Calculated properties

Zr3C2 (R-3m) was studied in rev-vdW-DF2 (remark: doubtful: it includes the strain energy of another functional's geometry), where its formation energy equals -0.83 eV per atom.

the hafnium titanium nitride HfTiN (P4/nmm) was studied in PET-MAD-S 1.6 (machine-learned potential), where its volume equals 13.5 Å³ per atom.

the indium aluminum arsenide In2AlAs3 (C222_1) was studied in optB86b-vdW, where its hole mass (harmonic mean over directions) equals 0.073 m_e.

Within GW (G0W0@HSE06), GaAl4As4P (I-4m2) is found to have a calculated band gap of 1.91 eV.

Within r2SCAN, the hafnium titanium phosphide HfTi3P4 (Pm-3m) (lattice parameters set to HfZr3P4 values) is found to have a density of states within about 0.2 eV of the Fermi level of 0.736 states/eV per atom.

the hafnium tantalum tungsten oxide HfTa2WO10 (P4mm) (+5.4% [110]/[001] shear strain) was studied in r2SCAN+SOC, where its calculated band gap equals 2.17 eV.

Within LDA, Rb2Na2HgAs2 (R-3m) is found to have an elastic constant C11 of 29.36 GPa, an elastic constant C12 of 11.04 GPa, an elastic constant C13 of 13.81 GPa, an elastic constant C33 of 53.16 GPa and an elastic constant C44 of -0.26 GPa.

the tungsten hafnium silicide WHfSi2 (P2_1/m) was studied in r2SCAN, where its electron-phonon coupling constant λ equals 0.348 and its electrons' mean free path at 300 K equals 7.785 nm.

Li2HgGeS2Te2 (C2) was studied in LC-ωPBE, where its volume equals 24.7 Å³ per atom.

Within optPBE-vdW, Sn2ZrS4Se2 (P3m1) is found to have a mean electron effective mass of 0.52 electron masses.

Within SevenNet-0 (machine-learned potential), the barium strontium oxide Ba3Sr4O7 (Immm) is found to have a volume of 19.6 Å³ per atom.

Within r2SCAN+D3(BJ), Pt2SSe3 (Cm) (2 GPa) is found to have a lattice constant a of 11.73 Å, a lattice constant b of 3.685 Å, a lattice constant c of 6.378 Å, a density of 9.457 g/cm³, a mean distance to the nearest neighbour of 2.451 Å and a shortest distance from Pt to its first shell of neighbours of 2.401 Å.

Within PBEsol, In2AlP2As (Cm) (0.5 GPa) is found to have a lowest optical phonon at the zone centre (negative if imaginary) of 41.63 cm⁻¹.

Within PBEsol, HfCu3Se2S2 (Cmm2) is found to have a formation energy of -0.56 eV per atom.

Within MACE-MPA-0 (machine-learned potential), the indium gallium aluminum oxide InGa2AlO6 (R-3) (+0.75% (0001) biaxial strain) is found to have an energy relative to the unstrained cell of 1.699 meV/atom and a mean in-plane stress, positive in tension of 3.318 GPa.

Ta2Se3 (P21/m) (-1.2% biaxial strain in the (100) plane) was studied in HSE06, where its calculated band gap equals 0.00 eV.

SbS2 (C2/m) (-1% (001) biaxial strain) was studied in r2SCAN+D3(BJ), where its lattice constant a equals 13.54 Å, its lattice constant b equals 3.884 Å, its lattice constant c equals 5.521 Å, its density equals 4.502 g/cm³, its mean distance to the nearest neighbour equals 2.323 Å and its shortest distance from S to its first shell of neighbours equals 2.060 Å.

intermetallic TaMo7 (P4/mmm) was studied in EAM (force field), where its elastic constant C44 equals 110.5 GPa, its Poisson's ratio (Hill average) equals 0.304, its longitudinal speed of sound in a polycrystal equals 6.093 km/s, its transverse speed of sound in a polycrystal equals 3.235 km/s and its elastic Debye temperature equals 428.4 K.

SrCaCdTeO6 (Cm) was studied in r2SCAN, where its formation energy equals -2.15 eV per atom.

Cs3RbS2 (P-4m2) (at 1.5 GPa) was studied in PBEsol, where its lowest optical phonon at the zone centre (negative if imaginary) equals 46.42 cm⁻¹, its mean electronic relative permittivity equals 3.717, its long-wavelength refractive index (mean over directions) equals 1.928 and its birefringence (extraordinary less ordinary index) equals -0.001.

intermetallic Ta3In (Cmmm) was studied in HSE06, where its density of states within about 0.2 eV of the Fermi level equals 0.655 states/eV per atom and its mean Fermi velocity equals 4.887 10⁵ m/s.

Within PET-OMat-S (machine-learned potential), intermetallic BaAgSn3 (I4mm) (lattice parameters set to BaCuSn3 values) is found to have a lowest optical phonon at the zone centre (negative if imaginary) of 55.11 cm⁻¹.

Within AM05, intermetallic Nb2Ir3Pt3 (Fmmm) is found to have a density of states within about 0.4 eV of the Fermi level of 0.599 states/eV per atom and an energy of mixing from NbIr3 and NbPt3 in the Pm-3m structure of -6.192 meV/atom.

Within rev-vdW-DF2, L12 VPt3 is found to have a density of states within about 0.4 eV of the Fermi level of 1.064 states/eV per atom, a spin polarisation near the Fermi level of 65.07 % and a largest spin moment on one atom of 1.400 μB. Experiment gives VPt3 (phase not stated) an ordered moment of 1 μB (for V, 1.7 K, atomically ordered).